(110) CrRh4 surface in I4/m, thickness t = 8.4 Å by r2SCAN (remark: doubtful: a reported test of magnetic order or of stability may not show what is said of it) → magnetization M 0.15 μB/atom
CoPt4Ni3Si4 in Pm, neutral platinum vacancy defect (v(Pt)) (12-fold site), 24-site supercell by r²SCAN+SOC → density of states N(E) averaged over approximately EF ± 0.4 eV 0.310 states/eV per atom
C14 HfMn2, titanium on the hafnium site (Ti(Hf)), 1 in every 12 substituted by r2SCAN (remark: doubtful) → density of states N(E) averaged over approximately EF ± 0.4 eV 0.960 states/eV per atom, spin polarization near EF -0.82 %, net spin magnetisation per cell 13.35 Bohr magnetons, highest spin moment of any atom 3.128 Bohr magnetons
(101) Rh2Co3 surface in I4/mmm, thickness t = 7.7 Å by r2SCAN → electron work function 4.51 eV
In6P5As in Pmm2, neutral phosphorus vacancy defect (v(P)) (site 1 of 3), 24-site supercell by r2SCAN → average outward displacement of the defect's nearest neighbors -0.213 angstrom, largest displacement magnitude among host-lattice atoms 0.335 angstrom
ordered Sr0.5Ca0.5CuP in P-3m1 by r²SCAN+rVV10 → formation energy per atom -0.98 eV atom⁻¹
Zn2Cr3GaSe8 in R-3m, neutral interstitial gallium (Ga(i)), 28-site supercell by vdW-DF2 (remark: not the ground state; doubtful: the moment doesn't fit the electron count, so bands are partly filled on this k-mesh) → calculated E_LUMO − E_HOMO 0.000 eV
wurtzite BeO in P6_3mc, hydrogen on the oxygen site (H(O)), 1 in every 36 substituted by optB86b-vdW → net spin magnetisation per cell 1 Bohr magnetons, highest spin moment of any atom 0.129 Bohr magnetons